Computed values

We ran r2SCAN-D4//ωB97X-D3(BJ) on the gas-phase electron-impact dissociative ionization WBr2 + e⁻ → Br⁺ + WBr + 2e⁻ (remark: not checked against measurements) and found that its thermochemical reaction threshold ΔE(0 K) is 15.76 eV.

When chlorine transfer from adsorbed SiClN(CH3)2 to the Si-terminated TiSi(210) surface (b < c < a setting) to form adsorbed SiN(CH3)2 is calculated with r2SCAN+rVV10//rev-vdW-DF2 (remark: the same calculation in rev-vdW-DF2 missed its lab check), the transition-state energy relative to the adsorbed reactant is 0.25 eV.

We ran r2SCAN+rVV10 on polar orthorhombic (Pca21) ZrO2 with La on 3.12% of the cation sites and Ta on 3.12% of the cation sites (stress-free, one quasi-random Zr30LaTaO64 cell, uniform polarization reversal with oxygen crossing the cation planes, through Pbcm) and found that its anion switching displacement relative to the cations (mean) is 0.705 Å and its path-averaged effective charge of an anion is -2.03 e.

We ran r2SCAN+rVV10 on polar orthorhombic (Pca21) HfO2 with Y on 6.25% of the cation sites and Nb on 6.25% of the cation sites ((001) film at 0% biaxial strain, one quasi-random Hf28Y2Nb2O64 cell) and found that its ρ is 9.944 g/cm^3 and its effective polar vibrational mode frequency is 305 cm-1.

When an O vacancy holding one H (charge 0; with one electron trapped on metals) in amorphous GaZnO_x (Ga/Zn = 1/2) is calculated with r2SCAN (remark: not checked against measurements; a learned potential made the glass; such forms are almost never the stable ones; some sites may ionize in a larger cell), the SD of the complete ESR hyperfine pattern from In, Ga and H (10-site average) is 66.7 mT, the standard deviation σ of the entire electron paramagnetic resonance spectrum due to indium, gallium and hydrogen hyperfine splittings, smallest of 10 sites is 1.7 mT, the highest root-mean-square width of the overall ESR hyperfine envelope from In, Ga and H nuclei among 10 sites is 125.5 mT and the 1σ variation in the total rms hyperfine broadening of the ESR spectrum by In, Ga and H nuclei over 10 sites is 42.2 mT.

We ran r2SCAN+rVV10 on Ga-doped monoclinic Hf0.5Zr0.5O2 (P21/c) with Ga on 6.25% of cation sites and charge-compensating vacancies on 1.56% of O sites (clamped to the polar phase's (001) plane at +1% biaxial strain, in its own lowest orientation, one quasi-random Hf15Zr15Ga2O63 cell) (remark: not checked against measurements) and found that its calculated band gap (counting any defect levels) is 4.20 eV.

When the gas-phase dissociative ionization e⁻ + BBr3(thf) → BBr3 + THF⁺ + 2 e⁻ (thf: tetrahydrofuran) is calculated with PBE0-D3(BJ)//ωB97X-D3(BJ) (remark: not checked against measurements), the thermochemical reaction threshold ΔE(0 K) is 9.85 eV.

We ran r2SCAN on a Si dangling bond (backed by three Si, a centre of the Pb family) near the interface of SiO2 on Si0.75Ge0.25(110) strained to Si (0.7 Å into the Si0.75Ge0.25 from interface 2, total charge +1, reaction: Si-H + H in a bond of the channel → bare Si + H2) (remark: one path at one site in one model; the H2 is bound to the site; the same calculation in HSE06 missed its lab check) and found that its initial state energy (E_IS) with respect to the isolated neutral DB, gaseous H2 and a hole at the Si0.75Ge0.25 valence band edge is 0.07 eV, its transition-state energy relative to an isolated neutral dangling bond, gas-phase H2 and a hole at the valence-band maximum of Si0.75Ge0.25 is 0.94 eV and its E_final − [E(isolated DB⁰) + E(H2, gas) + E(h⁺ at Si0.75Ge0.25 VBM)] is 0.32 eV.

We ran r2SCAN with semicore states on an O atom (bonded to 2 In and 1 Ga at 1.86 to 2.15 Å) in low-density amorphous structure of InGaZnO4 at 4.75 grams per cubic centimetre (defect-free, quenched sample 4) (remark: such values missed their lab check; a learned potential made the glass) and found that its ¹⁷O quadrupolar coupling constant C_Q is 6.06 MHz.

When substrate-free 1L 2H-WS2 with one Zr adatom is calculated with r2SCAN+rVV10 + spin-orbit coupling (remark: such values missed their lab check), the double donor level (2+/+) above E_v is -0.13 eV, the double donor level (2+/+) below E_c is 1.84 eV and the charge-state transition energy E(+2/+1) on the absolute vacuum scale is -5.85 eV.

We ran scalar-relativistic r2SCAN on the Li–Bi pair (neutral atoms, isolated) (lowest electronic state found, the interaction energy over the bare nuclei's repulsion) (remark: not checked against measurements; lacks spin-orbit coupling, which matters here) and found that its screening function φ(2.2 Å) is -0.000471 and its screening function φ(2.4 Å) is -0.000847.

When the reaction Hf(CO)* + 4 F* → Hf vacancy + HfF4(CO)(g) at a top Hf atom (originally bonded to already come out onto the surface, 6.3 Å from its site, and has 6 F) on fluorinated monoclinic HfO2(-111), with 18.3 F per nm² (in a rebuilt form of the surface, 1.31 nm² cell) is calculated with ωB97M-V//r2SCAN+rVV10 (remark: not checked against measurements; a state may be metastable; the surface has many rebuilt forms, and lower ones may exist; the surface is metastable, as it has a lower form), the etch product desorption energy is 2.87 eV.

When Ag incorporated on the Si sublattice in beta-silicon nitride (in its lowest form at each charge) is calculated with HSE06 (remark: not checked against measurements), the ΔE_form at ε_vol = -1.5% (hydrostatic), q = -3, E_F at VBM is 383 meV, the ΔE_form at ε_vol = +1.5% (hydrostatic), q = -3, E_F at VBM is -401 meV, the strain-induced shift in formation energy under +2% in-plane biaxial strain on (001), q = -3, E_F = E_VBM is -822 meV, the E_form(ε = -1%) − E_form(ε = 0), uniaxial σ ∥ [100], q = -3, E_F = E_V, lowest-energy orientation is -12 meV and the E_form(ε = +1%) − E_form(ε = 0), uniaxial σ ∥ [100], q = -3, E_F = E_V, lowest-energy orientation is -170 meV.

We ran optB88-vdW//rev-vdW-DF2 on the reaction of adsorbed NbI5 with adsorbed H to form adsorbed NbI4 and adsorbed HI on the Si-terminated (10-12) facet of NbSi2 (remark: the same calculation in rev-vdW-DF2 missed its lab check; further bonds break past the saddle) and found that its E_a relative to separately adsorbed reactants is 1.37 eV.

When the reaction HfCpCl3 → HfCl3* + C5H5* (HfCpCl3 = trichloro(cyclopentadienyl)hafnium) on bare Pt(111) (1.07 nm² cell) is calculated with rev-vdW-DF2//r2SCAN+rVV10 (remark: r2SCAN+rVV10 missed its lab check on barriers; a lower path may exist; its electronic state is in doubt; the saddle covers only part of the step), the transition-state energy relative to the adsorbed state is 0.67 eV and the TS energy relative to separated reactants is -0.81 eV.

When the W-W contact between bcc (001) faces with interfacial O at 14.9 at/nm² (listed from the bottom up, close-packed rows parallel) is calculated with PBEsol + Landauer transport (remark: the same calculation in r2SCAN missed its lab check on sharp joins of pure metals; an idealized interface), the ASR (area-specific resistance) is 3.50 fΩ m², the ⟨R⟩, average electron reflection probability is 77.0 % and the area-normalized Landauer conductance is 0.2201 ×10¹⁵ S/m².

When the etch step *RuO + *O → RuO2(g) (the Ru is an adatom, and takes O from the terrace) on Ru(0001) with a terrace O coverage of 1.0 nm⁻² (1.01 nm² cell) is calculated with r2SCAN+rVV10 (remark: a structure isn't fully relaxed; the saddle may be that of another motion), the zero-point energy correction to the barrier height is -0.04 eV.

When Gd incorporated on the In sublattice in InAl7N8 (space group Cm) (an ordered alloy) is calculated with r2SCAN, the net atomic charge of Gd from Bader analysis, defect charge state 0 is 1.84 e.

We ran HSE06-D3(BJ)//r2SCAN+rVV10 with a ωB97M-V cluster correction on the etch step (*Ge)GeCl3 + H(g) → *Ge• + GeHCl3(g) (H• breaking the last Ge-Ge back bond; once the site has reacted with 2 Cl2) on Ge(100)-(2×1) surface with every surface dimer terminated by one Cl per atom (1.28 nm² cell) (remark: not checked against measurements; includes the strain of a crowded layer) and found that its ΔE_ads before reaction (negative if bound) is 0.03 eV.

When ZrO2 (polar orthorhombic Pca2₁) doped with Ba on 9.38% of the cation sublattice and charge-balanced by vacancies on 4.69% of O sites (stress-free, one quasi-random Zr29Ba3O61 cell, lowest unconstrained path found for polarization reversal in 32 formula units) is calculated with HSE06 on r2SCAN+rVV10 geometries (remark: the polar phase is strongly distorted; the saddle is unconfirmed), the calculated band gap (at the transition state) is 5.10 eV.

We ran r2SCAN on the 96 O atoms in a-In–Ga–Zn–O with cation ratio In:Ga:Zn = 1:3:2 (defect-free, quenched sample 1) (remark: such values missed their lab check; a learned potential made the glass) and found that its all-site mean magnitude of C_Q (e²qQ/h) for ¹⁷O is 4.25 MHz, its site-averaged magnitude of the ¹⁷O NMR quadrupolar coupling C_Q (68 sites with 3 metal atoms in the first coordination shell) is 4.89 MHz and its site-averaged magnitude of the ¹⁷O NMR quadrupolar coupling C_Q (28 sites with 4 metal atoms in the first coordination shell) is 2.71 MHz.

When an O atom (bonded to 3 In and 1 Ga; 3.52 Å from the defect) at interstitial H (charge -1; as a hydroxyl; nearest metals Zn at 2.3 Å, Ga at 2.4 Å, In at 2.6 Å, In at 2.6 Å and In at 2.9 Å) in amorphous In-Ga-Zn oxide (In:Ga:Zn = 10:1:1) is calculated with r2SCAN (remark: such values missed their lab check; a learned potential made the glass; it may ionize in a larger cell; metals trap two of the electrons, and in HSE06 such forms are almost never as stable as charge +1; includes a lasting rearrangement of the glass), the ¹⁷O quadrupolar coupling constant C_Q is -2.95 MHz and the electric-field-gradient (EFG) asymmetry η is 0.88.

We ran r2SCAN + T-matrix on Sb incorporated on the B sublattice in c-boron arsenide (neutral) (remark: not checked against measurements; rough, as its electronic state depends on the k-points; rough, as an atom is too loosely held to be harmonic) and found that its frequency of resonant phonon scattering is 1.2 THz.

When Ru on Ag's site in Ag (space group Fm-3m) is calculated with r2SCAN (remark: the same calculation in PBEsol missed its lab check), the defect relaxation volume is -2.8 Å^3, the formation energy sensitivity to equibiaxial tensile strain in the (111) plane, ∂E_form/∂ε is 20 meV/% and the strain derivative of the defect formation energy under uniaxial tension along [100] is 3 meV/%.

We ran RPBE//rev-vdW-DF2 on Al(Me-amd)(C2H5) adsorbed on Al/Sc-terminated Al3Sc(111) (Me-amd: N,N'-dimethylacetamidinate) (remark: the same calculation in rev-vdW-DF2 missed its lab check) and found that its E_form using solid Al and CH4, NH3 and H2 gases as references is 5.89 eV.

We ran r2SCAN+rVV10 on the reaction [CHO2]* + MoCl5 → Cl* + [CHO2]MoCl4* at a full inhibitor layer of HCOOH (bound by HCOOH + OH* → CHO2* + H2O; 4.5 per nm²), less one molecule per cell, on amorphous Al2O3 surface with an OH density of 7.2 nm⁻² (1.11 nm² cell) (remark: one patch of a glass that a learned potential made; the slab has a lower form) and found that its Bader charge of the reacting Al atom at the transition state is 2.59 e, its Bader charge of the reacting O atom at the transition state is -1.32 e, its Bader charge of the reacting Mo atom at the transition state is 2.12 e and its Bader charge of the reacting Cl atom at the transition state is -0.83 e.

We ran r2SCAN+rVV10 on the band of the O-H stretch of OH bonded to Si (2 modes per cell) at the reacting site before the step Mo(CO)6 → Mo(CO)5* + CO on low-cristobalite SiO2(101) (single-silanol coverage: 4.9 nm⁻²) (1.6 nm² cell) and found that its mean internuclear distance r of the bonds taking part in the stretch is 0.964 Å and its axial component of the bond's Cartesian interatomic force constant is 48.9 eV/Å².

We ran r2SCAN on an O atom (neighbours Zn at 1.97 Å (which has 4 O), In at 2.10 Å (5 O), In at 2.14 Å (5 O), In at 2.62 Å (5 O); 2.54 Å from the defect) at an O vacancy holding two H (charge 0; as two H on metals; the missing O was bonded to 3 In and 1 Zn; nearest metals Zn at 1.9 Å, In at 2.1 Å, In at 2.2 Å, In at 2.7 Å and Zn at 3.2 Å) in amorphous In-Zn oxide (In:Zn = 1:1) (remark: such values missed their lab check; a learned potential made the glass) and found that its ¹⁷O quadrupolar coupling constant C_Q is 3.84 MHz and its electric-field-gradient (EFG) asymmetry η is 0.77.

We ran RPBE-D3//r2SCAN+rVV10 on atomic O adsorbed on GaN(0001) where three quarters of the top Ga atoms bear OH and one quarter bear H2O (coverage 0.95 per nm²) (remark: not checked against measurements; the slab has an unscreened polarization field; the surface is metastable, as it has a lower form; a bond of the surface opens) and found that its E_ad (negative values indicate attraction to the surface) is -1.64 eV and its E(adsorbate/surface) − E(surface) − ½E(O2) is 1.25 eV.

We ran ωB97M-V//ωB97X-D3(BJ) on gaseous Rh(NH2)(chd) (name: amido(1,3-cyclohexadiene)rhodium) and found that its energy change of the cation on relaxation from the neutral geometry is -0.44 eV.

We ran LAK on ZrReSi (space group P-62m) (r2SCAN structure) and found that its average carrier speed at the Fermi level is 4.01 ×10⁵ m/s.

We ran PBEsol + dilute-defect thermodynamics on Al on Re's site in Al6Re (space group Cmcm) (remark: not checked against measurements) and found that its effective formation energy at 300 °C in the stoichiometric crystal is 1.26 eV, its apparent defect formation energy at 300 °C, 0.2 at.% excess Al is 0.00 eV and its apparent defect formation energy at 300 °C, 0.2 at.% excess Re is 3.07 eV.